Computed values

Calculations on Co(100) (Fm-3m) deposited on CaS(100) (Fm-3m) with r2SCAN+rVV10 (remark: this method failed a lab check: work of separation) yield a work of interfacial separation of 1.06 J m⁻².